Simulation summary

| Compound | Space group | Case | Functional | Remark | Result |
|---|---|---|---|---|---|
| Au3TaSeS3 | R3m | - | PET-OMat-S (machine-learned potential) | - | isotropic aggregate V_S 1.432 km/s; Debye temperature from elastic constants 156.8 K |
| Pb4GeTe5 | I4 | (110) surface, 7.1 Å film | rev-vdW-DF2 | - | ionization potential 4.7 eV |
| La₄Y₂PSb₅ | P-1, No. 2 | - | PET-OMat-S (machine-learned potential) | - | formation energy from the elements -1.3 eV/atom |
| Sc₂SnN (scandium tin nitride) | - | (11-20)-oriented film, slab thickness of about 10 Å, indexed in the ordered cell, Sc atoms nearest the surface replaced with Y | DFT-HSE06 | - | DOS near E_F (about ±0.2 eV) 0.380 states/eV per atom |
| Al₄Hf₂ZrC₆ (aluminum hafnium zirconium carbide) | R-3m, No. 166 | neutral vacancy on the Zr sublattice (V_Zr), 52-atom simulation cell | DFT-r2SCAN | - | average outward displacement of the defect's nearest neighbors 0.104 angstrom; maximum host-atom displacement Δr_max 0.104 angstrom |
| Ta-Pd compound Ta₅Pd | P4/mmm, No. 123 | - | DFT-HSE06 | - | calculated band gap 0.0 eV |
| Hf-In compound HfIn₂ | I4₁/amd, No. 141 | (0 0 1) surface, 13.4 Å slab | DFT-PBEsol | - | work function φ 4.0 eV |
| La₄SnAsS₂ | P2/m, No. 10 | Si atom occupying an As lattice site (Si_As), substitution level 1/4 | N12 | doubtful: it includes the strain energy of another functional's geometry | ΔE_sub 1.9 eV |
| Nb-Al compound Nb₈Al | Fmmm, No. 69 | - | SG4 | - | DOS near E_F (about ±0.4 eV) 1.084 states/eV per atom |
| Ti₂Pd₂InSb (titanium palladium indium antimonide) | Fdd2, No. 43 | neutral Ti self-interstitial (Tiᵢ), 24-atom simulation cell | N12 | doubtful: the moment doesn't fit the electron count, so bands are partly filled on this k-mesh | cell spin magnetic moment 3.881 μ_B; largest atomic spin magnetic moment 1.062 μ_B |
| Ni-Ag-Al compound Ni₂AgAl₃ | P4/mmm, No. 123 | (1 1 0) surface, 10.2 Å slab | mBEEF | doubtful: it includes the strain energy of another functional's geometry | E_surf 1.5 J/m² |
| ilmenite-type CaSnO₃ | - | Mn atom occupying a Sn lattice site (Mn_Sn), substitution level 1/6 | DFT-PBEsol | - | cell spin magnetic moment 3 μ_B; largest atomic spin magnetic moment 2.571 μ_B |
| Mg₂Zn₄S₃Se₃ | Pm, No. 6 | - | DFT-HSE06 | - | lattice parameter a 6.921 angstrom; lattice parameter b 3.994 angstrom; lattice parameter c 9.760 angstrom |
| AuAsTe | - | (010) film, about 8 Å thick (on the ordered crystal's own axes), with Bi for the outermost As | HSE03 | - | DOS near E_F (about ±0.2 eV) 0.336 states/eV per atom |
| Mg-Pt compound MgPt₂ | I4₁/amd, No. 141 | Pb atom occupying a Mg lattice site (Pb_Mg), substitution level 1/8 | DFT-PBEsol | doubtful | ΔE_sub 1.8 eV |
| Rb₂MnF₅ (rubidium manganese fluoride) | P4/mmm, No. 123 | - | TM | not the ground state | formation energy from the elements -2.8 eV/atom |